Within MACE-MPA-0 (machine-learned potential), NbCoGe in P4/nmm is found to have a G_VRH of 57.35 GPa, an E_Hill of 156.1 GPa, a C11 of 243.2 GPa, a C12 of 119.8 GPa, a C13 of 179.9 GPa and a C33 of 278.4 GPa.